| formula | system | method | remark | standard deviation over sites of the transition level above valence band (0/-1) [eV] |
|---|---|---|---|---|
| glassy Al$_2$HfO$_5$ | selenium-for-oxygen substitution | hybrid DFT (HSE06) | this method failed its lab check; a learned potential made the glass; the carrier often lies away from the defect | 0.34 |